{"formula": "GaN(10-10) with OH singly capping each uppermost Ga and H singly capping each uppermost N, 2.0 OH per nm² of which are substituted by Br", "case": "0.99 nm² supercell", "xc": "r2SCAN+rVV10", "remark": "from a provisional projection", "mean ICOHP of the intact back bonds to N before the modification (surface Ga bonded to 1 Br of the added atoms) [eV]": -5.52, "mean ICOHP of the intact back bonds to N after the modification (surface Ga bonded to 1 Br of the added atoms) [eV]": -5.58}
{"formula": "AlN(0001), with NH2 on three in four of the top Al atoms and NH3 on the rest, after adsorbing 2.0 HF per nm²", "case": "1.00 nm² cell", "xc": "r2SCAN+rVV10", "remark": "from a provisional projection; the polar slab has an unscreened field", "mean ICOHP of the intact back bonds to N before the modification (surface Al bonded to 1 F of the added atoms) [eV]": -5.71, "mean ICOHP of the intact back bonds to N after the modification (surface Al bonded to 1 F of the added atoms) [eV]": -5.75}